DFT results

| Crystal | Symmetry | System | Functional | Remark | Result |
|---|---|---|---|---|---|
| monoclinic HfTiGe4 | C2/m | - | vdW-DF3-opt1 | - | DOS within ~0.4 eV of E_F 0.643 states/eV per atom |
| tetragonal Rh4Ni | I4/m | - | r²SCAN | - | DOS within ~0.4 eV of E_F 1.472 states/eV per atom |
| TiCu3S4 | I-42m | neutral Cu vacancy (site 1 of 2), 32-atom cell | HSE | - | DOS within ~0.4 eV of E_F 0.603 states/eV per atom |
| orthorhombic Pd4NiCuSn2 | Pmmm | - | HSE12s | - | DOS within ~0.4 eV of E_F 0.298 states/eV per atom |
| monoclinic Y3Cu9Al2 | C2/m | neutral Al-on-Cu antisite (10-fold site), 28 atoms per supercell | LDA | - | DOS within ~0.4 eV of E_F 0.504 states/eV per atom |
| CaYZn4 | Immm | - | vdW-DF-cx | - | DOS within ~0.4 eV of E_F 0.616 states/eV per atom |
| monoclinic Ag6Zn6Sn | C2/m | substitutional Cd on the Ag site (site 3 of 3), site fraction 1/12 | r2SCAN+SOC | doubtful: the cells may differ in a second way, such as a distortion that only some of them made, so their differences needn't come from the stated change | DOS within ~0.4 eV of E_F 0.235 states/eV per atom |
| rhombohedral Ti4Pt3 | R-3 | - | r²SCAN | - | DOS within ~0.4 eV of E_F 0.951 states/eV per atom |
| monoclinic Pd3Ni3Ag2Sn4 | P2/m | neutral Pd vacancy (11-fold site), 24 atoms per supercell | r²SCAN | - | DOS within ~0.4 eV of E_F 0.379 states/eV per atom |
| orthorhombic Au5In3 | Cmcm | substitutional Zn on the In site (7-fold site), site fraction 1/12 | HSE | - | DOS within ~0.4 eV of E_F 0.269 states/eV per atom |
| trigonal Mg3Cu2Zn2P4 | P-3m1 | substitutional Au on the Zn site, site fraction 1/8 | GGA-PBEsol | - | DOS within ~0.4 eV of E_F 0.099 states/eV per atom |
| SrY3Zn4 | P4/mmm | - | HSE03 | - | DOS within ~0.4 eV of E_F 0.653 states/eV per atom |
| Lu5Si3 | P63/mcm | - | vdW-DF | - | DOS within ~0.4 eV of E_F 0.528 states/eV per atom |
| tetragonal Ti2TaNbAl10Hg2 | P4mm | dopant pair: middle | r2SCAN+rVV10 | - | DOS within ~0.4 eV of E_F 0.498 states/eV per atom |
| orthorhombic Fe25Ir2 | Immm | dopants on nearby sites | HISS | - | DOS within ~0.4 eV of E_F 0.394 states/eV per atom; spin polarization ratio near the Fermi energy -57.15 %; largest single-site spin moment (m_max) 3.105 Bohr magnetons |
| orthorhombic Sc3Mn2IrSn3 | Amm2 | - | r²SCAN | - | DOS within ~0.4 eV of E_F 0.505 states/eV per atom; spin polarization ratio near the Fermi energy -15.77 %; largest single-site spin moment (m_max) 3.855 Bohr magnetons |